Q: What does DFT-LDA give for monoclinic (P21/c) ZrO2 with Y on 6.25% of the cation sites and Ta on 6.25% of the cation sites (clamped to the polar phase's (001) plane at 0% biaxial strain, in its own lowest orientation, one quasi-random Zr28Y2Ta2O64 cell) (remark: not checked against measurements)?
A: The short lattice constant of the pseudocubic cell is 5.024 Å, the intermediate pseudocubic lattice parameter is 5.216 Å and the max(apc, bpc, cpc) is 5.237 Å.

Q: What does GGA-PBEsol give for tetragonal ZrO2:Ce (P42/nmc, Ce at 6.25% of cations) (epitaxial constraint: polar phase (111), biaxial strain +1%, orientation of lowest energy for this phase, 1 SQS, Zr30Ce2O64) (remark: not checked against measurements)?
A: The short lattice constant of the pseudocubic cell is 5.106 Å, the intermediate pseudocubic lattice parameter is 5.111 Å and the max(apc, bpc, cpc) is 5.225 Å.